Simulation summary

Q: What does MACE-MPA-0 (machine-learned potential) give for CdHgSe2 [P4/mmm] (using the CdHgS2 cell parameters)?
A: The isotropic shear modulus μ (Hill approximation) is 29.99 GPa, the VRH Young's modulus is 82.34 GPa, the c11 is 148.8 GPa, the c12 is 107.1 GPa, the c13 is 71.64 GPa and the c33 is 172.1 GPa.